Computed values

| crystal | space group | method | result |
|---|---|---|---|
| Ba3Si2As4 | C2/c | r²SCAN+rVV10 | average on-site force constant of Ba 64 N/m; average on-site force constant of Si 178 N/m; average on-site force constant of As 106 N/m |
| AgAuGa2Te4 | I-4 | r²SCAN+rVV10 | average on-site force constant of Ag 57 N/m; average on-site force constant of Au 50 N/m; average on-site force constant of Ga 121 N/m; average on-site force constant of Te 124 N/m |
| Y7ScO12 | C2/c | r²SCAN | average on-site force constant of Y 256 N/m; average on-site force constant of Sc 202 N/m; average on-site force constant of O 166 N/m |
| monoclinic copper germanium sulphide | Cc | r²SCAN | average on-site force constant of Cu 68 N/m; average on-site force constant of Ge 211 N/m; average on-site force constant of S 154 N/m |
| Sr4TiRuO8 | Cmmm | r²SCAN | average on-site force constant of Sr 109 N/m; average on-site force constant of Ti 297 N/m; average on-site force constant of Ru 539 N/m; average on-site force constant of O 160 N/m |
| LiLa4CuO8 | Cmmm | r²SCAN | average on-site force constant of Li 82 N/m; average on-site force constant of La 181 N/m; average on-site force constant of Cu 488 N/m; average on-site force constant of O 143 N/m |
| NbIrS4 | Pmn21 | r²SCAN+rVV10 | average on-site force constant of Ir 369 N/m; average on-site force constant of Nb 253 N/m; average on-site force constant of S 178 N/m |
| LaPtGe | I41md | r²SCAN | average on-site force constant of La 72 N/m; average on-site force constant of Pt 111 N/m; average on-site force constant of Ge 130 N/m |
| CaAg2Se2 | P-3m1 | r²SCAN | average on-site force constant of Ag 37 N/m; average on-site force constant of Ca 63 N/m; average on-site force constant of Se 86 N/m |
| CaZnSbF | P4/nmm | r²SCAN | average on-site force constant of Ca 68 N/m; average on-site force constant of Zn 67 N/m; average on-site force constant of Sb 109 N/m; average on-site force constant of F 62 N/m |
| inverse perovskite Ba3GeO | Pnma | r²SCAN+rVV10 | average on-site force constant of Ba 61 N/m; average on-site force constant of Ge 49 N/m; average on-site force constant of O 58 N/m |
| BaY2Te4 | Pnma | r²SCAN+rVV10 | average on-site force constant of Ba 54 N/m; average on-site force constant of Y 99 N/m; average on-site force constant of Te 79 N/m |
| Mn2SnS4 | Cmmm | r²SCAN | average on-site force constant of Mn 62 N/m; average on-site force constant of Sn 189 N/m; average on-site force constant of S 110 N/m |
| Nb2SnC MAX phase | P63/mmc | r²SCAN | average on-site force constant of Nb 229 N/m; average on-site force constant of Sn 123 N/m; average on-site force constant of C 221 N/m |
| Ni2PdO4 | Cmmm | r²SCAN+U | average on-site force constant of Ni 174 N/m; average on-site force constant of Pd 692 N/m; average on-site force constant of O 214 N/m |
| Sc2Te5O13 | P-1 | r²SCAN+rVV10 | average on-site force constant of Sc 215 N/m; average on-site force constant of Te 432 N/m; average on-site force constant of O 204 N/m |